Calculated properties

TaAuLi2Se2S2 in Fmm2, orthorhombic by PBEsol (remark: doubtful) → direction-averaged hole mass m_h (harmonic mean) 1.110 m_0
C7H5P in Pc by r2SCAN → direction-averaged hole mass m_h (harmonic mean) 3.241 m_0
NbLu2KO6 in P2_1/c, monoclinic by PBEsol → direction-averaged hole mass m_h (harmonic mean) 2.890 m_0, G_Hill 55.11 GPa, Hill-averaged Young's modulus 143.0 GPa, VRH Poisson's ratio 0.298, polycrystalline P-wave velocity 5.222 km s⁻¹
ScLaOSe2 in P4/nmm, tetragonal by MGGAC → direction-averaged hole mass m_h (harmonic mean) 0.797 m_0
Al2H2FBr3 in P3m1 by LDA → direction-averaged hole mass m_h (harmonic mean) 1.429 m_0
C6H7NS3 in P2_1/m, monoclinic by r2SCAN (remark: doubtful) → direction-averaged hole mass m_h (harmonic mean) 1.897 m_0
ordered In0.6Al0.4P0.6As0.4 in R3m, rhombohedral, at 4 GPa by r2SCAN → direction-averaged hole mass m_h (harmonic mean) 0.250 m_0
ordered Mg0.2Cd0.8S0.6Se0.4 in R3m, rhombohedral by r2SCAN → direction-averaged hole mass m_h (harmonic mean) 0.398 m_0, G_Hill 16.79 GPa, Hill-averaged Young's modulus 45.80 GPa, C11 83.49 GPa, C12 44.14 GPa
NbSBr2 in C2, monoclinic by HSE06+D3 (remark: doubtful) → direction-averaged hole mass m_h (harmonic mean) 7.408 m_0
Ir5Ta4P5 in I-4, tetragonal, at 6 GPa by HSE06 (remark: doubtful: two programs disagree under PBEsol) → direction-averaged hole mass m_h (harmonic mean) 1.987 m_0
ordered In0.5Ga0.5Te0.5S0.5 in R3m, rhombohedral, Cm order with 100% unlike pairs by LDA → direction-averaged hole mass m_h (harmonic mean) 0.358 m_0
MgInBr3 in Pnma by r2SCAN → direction-averaged hole mass m_h (harmonic mean) 0.962 m_0
C4H10N4S2 in P-1, at 4 GPa by TASK (remark: doubtful) → direction-averaged hole mass m_h (harmonic mean) 2.232 m_0
ordered Ag2Si0.5Ge0.5S3 in Cm, monoclinic, at 6 GPa by PBEsol → direction-averaged hole mass m_h (harmonic mean) 0.725 m_0
C28H12F4N4O2S2 in P-1, triclinic, at 4 GPa by HSEsol (remark: doubtful) → direction-averaged hole mass m_h (harmonic mean) 1.044 m_0
Al3Ga2BAs6 in Cm, monoclinic, -1.2% biaxial strain in the (010) plane by EV93 → direction-averaged hole mass m_h (harmonic mean) 0.299 m_0
Sr2HFBr2 in P-4m2, tetragonal, on the lattice of Ba2HFBr2 by PBEsol (remark: doubtful) → direction-averaged hole mass m_h (harmonic mean) 1.267 m_0
Tl2LaAcTe3Se in C2/m, monoclinic, -1% biaxial strain in the (001) plane by PBEsol → direction-averaged hole mass m_h (harmonic mean) 0.265 m_0, strain-induced change in total energy 1.046 meV per atom, mean in-plane stress (negative in compression) -0.469 GPa
K2NaFeBr6 in Fm-3m by HSE06 (remark: not the ground state; doubtful) → direction-averaged hole mass m_h (harmonic mean) 1.232 m_0
NiPt2Ti3Si3 in Cm, monoclinic by r2SCAN (remark: doubtful) → direction-averaged hole mass m_h (harmonic mean) 0.914 m_0
C2Cl4N3P in Cmcm, orthorhombic, -0.5% biaxial strain in the (001) plane by SCAN+rVV10 → direction-averaged hole mass m_h (harmonic mean) 2.007 m_0
IBr3 in P-1, triclinic, at 3 GPa by rev-vdW-DF2 (remark: doubtful) → direction-averaged hole mass m_h (harmonic mean) 1.846 m_0
Al3ScBN5 in Cm, monoclinic by v2-sregTM → direction-averaged hole mass m_h (harmonic mean) 1.657 m_0
strontium metasilicate in Pm-3m, cubic, -1.5% biaxial strain in the (001) plane, other dimensions held by rSCAN (remark: doubtful) → direction-averaged hole mass m_h (harmonic mean) 0.922 m_0
In3LiSb2Te2 in P-4m2, tetragonal by SCAN+rVV10 → direction-averaged hole mass m_h (harmonic mean) 0.116 m_0
Cs2Te3 in Cmc21 by AM05 → direction-averaged hole mass m_h (harmonic mean) 1.151 m_0
ordered In0.2Ga0.8P0.4As0.6 in Imm2, orthorhombic, -3% uniaxial strain along [010], other dimensions held by r2SCAN → direction-averaged hole mass m_h (harmonic mean) 0.309 m_0
GaInS3 in P6_1, hexagonal, at 4.5 GPa by SCAN → direction-averaged hole mass m_h (harmonic mean) 1.586 m_0
C18H10Te2 in P2_1/c, monoclinic by rVV10 → direction-averaged hole mass m_h (harmonic mean) 2.519 m_0, G_Hill 5.06 GPa, Hill-averaged Young's modulus 13.48 GPa, VRH Poisson's ratio 0.331
PbBeN2 in I-42d, tetragonal by GLLB-SC → direction-averaged hole mass m_h (harmonic mean) 0.266 m_0
C9H5N in P-1, triclinic by PBEsol+D3 → direction-averaged hole mass m_h (harmonic mean) 2.685 m_0
La2MgPbO5 in Immm, orthorhombic by r2SCAN → direction-averaged hole mass m_h (harmonic mean) 0.926 m_0